Simulation summary

harmonic transition-state theory on optB88-vdW//rev-vdW-DF2 run on elementary step MoCl₄* → MoCl₃* + Cl* on H-covered Mo(110) with 10.7 preadsorbed H atoms per nm², A = 1.12 nm² (remark: the same calculation in rev-vdW-DF2 missed its lab check on clean surfaces' barriers; it may split as it lands; may be too fast, as any rise to the separated fragments isn't counted) finished: log10 of the rate constant of the forward reaction in s⁻¹ at 200 °C = 9.6, log10 of the rate constant of the forward reaction in s⁻¹ at 300 °C = 10.1, log10 of the rate constant of the forward reaction in s⁻¹ at 400 °C = 10.5
harmonic transition-state theory on RPBE//rev-vdW-DF2 run on splitting of surface-bound AlH₂(N(CH₃)₃) into surface-bound AlH₂ and N(CH₃)₃ fragments on the (0001) face of ruthenium finished: log10 of the rate constant of the forward reaction in s⁻¹ at 200 °C = 1.2, log10 of the rate constant of the forward reaction in s⁻¹ at 300 °C = 3.4, log10 of the rate constant of the forward reaction in s⁻¹ at 400 °C = 5.0, log10 of the backward rate constant in site⁻¹ s⁻¹ at 300 °C and unit coverages = 11.4
harmonic transition-state theory on rev-vdW-DF2 run on reaction Rh(cyclo[CH2CHCHCHCHCH])(EtCp)* → Rh(EtCp)* + cyclo[CH2CHCHCHCHCH]* on Rh(111) (remark: this method missed its lab check on barriers; an earlier saddle may be higher) finished: log10 of the rate constant of the forward reaction in s⁻¹ at 200 °C = 6.2, log10 of the rate constant of the forward reaction in s⁻¹ at 300 °C = 7.4, log10 of the rate constant of the forward reaction in s⁻¹ at 400 °C = 8.2, log10 of the backward rate constant in site⁻¹ s⁻¹ at 300 °C and unit coverages = 3.2
harmonic transition-state theory on r²SCAN+rVV10//rev-vdW-DF2 run on bond scission of adsorbed SiHF₂ that gives SiHF* and F* on iridium (111) (remark: the same calculation in rev-vdW-DF2 missed its lab check on barriers) finished: log10 of the rate constant of the forward reaction in s⁻¹ at 200 °C = -0.9, log10 of the rate constant of the forward reaction in s⁻¹ at 300 °C = 1.4, log10 of the rate constant of the forward reaction in s⁻¹ at 400 °C = 3.0, log10 of the backward rate constant in site⁻¹ s⁻¹ at 300 °C and unit coverages = 10.2